First-principles data

Calculations on CdSnS2 (P4/mmm, No. 123) with PBEsol (remark: without LO-TO splitting) yield a highest zone-center phonon frequency of 199 cm⁻¹. With PET-OMat-S (machine-learned potential), we obtain for GeSc2SeTe3 (Imm2, No. 44) a volume of 28.5 Å³ per atom. Calculations on MgPt2 (Fd-3m, No. 227) with PET-OMAD-S (machine-learned potential) yield a volume of 16.9 Å³ per atom. With r2SCAN, we obtain for NbWGeSi3 (Cm) (at 8 GPa) a density of states within about 0.2 eV of the Fermi level of 0.234 states/eV per atom.